Simulation summary

1. H₂O₃PRb (011) surface (space group P2₁/c, #14), H-terminated, with H₂O₄ beneath, from the bulk band edges: r2SCAN electron affinity (EA) -0.22 eV
2. ordered In₀.₁₂₅Ga₀.₈₇₅N (space group Cm, #8), V_N, site 2a at 0.69 0 0.0, in equilibrium with the phases into which the crystal would decompose: r2SCAN with HSE06 band edges (remark: further charges may be stable) formation energy with the Fermi level at midgap 2.45 eV
3. hexagonal La₂O₃ (10-10) surface (space group P-3m1, #164), terminated by half a layer of O, with LaO beneath, from the bulk band edges: r2SCAN ionization potential (IP) 4.81 eV
4. As₂O₆Pd (10-10) surface (space group P-31m, #162), terminated by 2 O, with As beneath, from the bulk band edges: HSE06 ionization potential (IP) 10.52 eV